DFT results

## amorphous Ga-Zn oxide (Ga:Zn = 1:1), Zn atom (with a share of the trapped electrons; neighbours O at 1.95 and 2.10 Å; nearest metal Zn at 2.48 Å; 1.43 Å from the defect) at an O vacancy (charge 0; the missing O was bonded to 1 Ga and 3 Zn; nearest metals Zn at 1.4 Å, Zn at 1.8 Å, Zn at 2.1 Å, Ga at 2.2 Å and Ga at 3.5 Å)
r2SCAN meta-GGA results
remark: such values missed their lab check; a learned potential made the glass; the sign means little, as η is near 1
quadrupole coupling C_Q of ⁶⁷Zn: 29.8 MHz
field-gradient asymmetry η: 0.98

## TiSi₂ in Fddd, freestanding (001) thin film (t = 2.98 nm), 14-atomic-layer slab with an ordered overlayer of 5.1 H atoms per nm² adsorbed on its upper surface, axes chosen so that a < b < c
r2SCAN meta-GGA results
remark: not checked against measurements
adsorption energy per H atom (against ½ H2, negative if bound, without zero-point energy): -0.14 eV